Computed values

## Nb2BAs (P63/mmc), Sb substituting for As, 1 in 8
HSE06 hybrid DFT results
density of states N(E) averaged over approximately EF ± 0.4 eV: 0.240 states/eV per atom

## Ba2Pt6SnGe (C2/m), neutral Ge-on-Pt antisite (site 2 of 2), 30-atom cell
r2SCAN meta-GGA results
density of states N(E) averaged over approximately EF ± 0.4 eV: 0.376 states/eV per atom

## Ta2O5 (ditantalum pentoxide) (Cmmm, No. 65), molybdenum substitutional on tantalum, Mo doping level: 25%
DD-RSH-CAM results
calculated E_gap (HOMO-LUMO): 2.321 eV
net spin magnetic moment per cell: 1 μB
highest spin moment of any atom: 0.623 μB

## Lu2Te3 (lutetium sesquitelluride) (R-3, No. 148), neutral interstitial copper, supercell size: 30 atoms
HSE06 hybrid DFT results
calculated widest DOS gap near the Fermi level EF: 1.396 eV
calculated E_gap (HOMO-LUMO): 0.000 eV

## PbHfSr2O6 (P21/c, No. 14)
DFT (PBEsol) results
volume: 14 Å^3/atom

## GaSBr (Pmn21), sheet, 1 layer
HISS+SOC results
EA: 3.7 eV

## SnRaLi2Se4 (100) (I-42m, No. 121), 7.1 Å slab
HSE06 hybrid DFT results
average nearest-neighbor distance: 2.630 Å
slab thickness d between the centres of the outermost atoms: 6.584 Å
minimum interatomic distance: 2.496 Å

## Zn5Hf4Mg (110) (P4/mmm, No. 123), 9.1 Å slab
DFT (PBEsol) results
calculated energy band gap: 0.0 eV